the reaction Ni(tmeda)Cl2* → Ni(CH3N(CH2)CH2CH2N(CH3)CH3)Cl2* + H* on Ni/Si-terminated NiSi(111) precovered with 2.6 N(CH3)2 per nm² (1.54 nm² cell, tmeda: tetramethylethylenediamine) was studied in rev-vdW-DF2 (remark: this method missed its lab check on clean surfaces' barriers; an adsorbed state may be short-lived; the barrier may be too low, as DFT didn't follow the whole path), where its energy barrier for the surface reaction from the adsorbed initial state equals 1.20 eV.

the reaction Ru(dmpd)2* → Ru(CH3C(CH)CHC(CH2)CH3)(dmpd)* + H* on Ru(0001) precovered with 7.5 O per nm² (1.59 nm² cell, dmpd: 2,4-dimethylpentadienyl) was studied in RPBE//rev-vdW-DF2 (remark: the reactant is unbound in this method, so this means little), where its energy barrier for the surface reaction from the adsorbed initial state equals 1.22 eV.